{"formula": "YScO2", "sg": "No. 166", "case": "(0001) surface plane", "xc": "DFT-r2SCAN", "surface energy [J m⁻²]": 1.27}
{"formula": "KLaAg6Sc3SbO12", "sg": "P312", "case": "(10-10) surface", "xc": "DFT-r2SCAN", "remark": "may be polar", "surface energy [J m⁻²]": 0.96}
{"formula": "ScBe4C2N", "sg": "No. 160", "case": "(0001) surface plane", "xc": "DFT-r2SCAN", "remark": "may be polar", "surface energy [J m⁻²]": 1.72}
{"formula": "ScNi4Si2", "sg": "No. 136", "case": "(201) surface plane, NSP calculation", "xc": "DFT-r2SCAN", "surface energy [J m⁻²]": 2.08}
{"formula": "Ba3Sb2O8", "sg": "No. 166", "case": "(0001) surface plane", "xc": "DFT-r2SCAN", "surface energy [J m⁻²]": 0.67}
{"formula": "Zr9CoPd8CuPb9", "sg": "No. 119", "case": "(100) surface plane", "xc": "DFT-r2SCAN", "surface energy [J m⁻²]": 1.43}
{"formula": "Cs4AuInSn3", "sg": "P1", "case": "(100) surface", "xc": "DFT-r2SCAN", "surface energy [J m⁻²]": 0.07}
{"formula": "AgHgSiF7", "sg": "I212121", "case": "(001) surface", "xc": "DFT-r2SCAN", "remark": "may be polar", "surface energy [J m⁻²]": 0.41}
{"formula": "TiVMnC", "sg": "No. 107", "case": "(110) surface plane", "xc": "DFT-r2SCAN", "surface energy [J m⁻²]": 2.32}
{"formula": "TeO3", "sg": "P41212", "case": "(111) surface", "xc": "DFT-r2SCAN", "surface energy [J m⁻²]": 0.04}
{"formula": "TiMoMnRu3Ga2", "sg": "Cmme", "case": "(111) surface", "xc": "DFT-r2SCAN", "surface energy [J m⁻²]": 2.24}
{"formula": "In7P5S3", "sg": "No. 160", "case": "(10-14) surface plane", "xc": "r2SCAN+rVV10", "surface energy [J m⁻²]": 0.74}
{"formula": "GeS2", "sg": "No. 152", "case": "(10-11) surface plane", "xc": "DFT-r2SCAN", "surface energy [J m⁻²]": 0.29}
{"formula": "Lu2Ni9Al", "sg": "No. 65", "case": "(131) surface plane", "xc": "DFT-r2SCAN", "surface energy [J m⁻²]": 2.19}
{"formula": "Ta12W12Os5Au3", "sg": "No. 204", "case": "(211) surface plane", "xc": "DFT-r2SCAN", "surface energy [J m⁻²]": 3.09}
{"formula": "Nb3Fe10Ga7", "sg": "No. 71", "case": "(130) surface plane", "xc": "DFT-r2SCAN", "surface energy [J m⁻²]": 2.05}